DFT results

VHf4O8 [C2/m], (10-1) surface plane
functional: r²SCAN+U+rVV10
ionization energy: 4.5 eV

In4Sb2S9 [P21/m], (101) surface plane
functional: r²SCAN+rVV10
ionization energy: 5.5 eV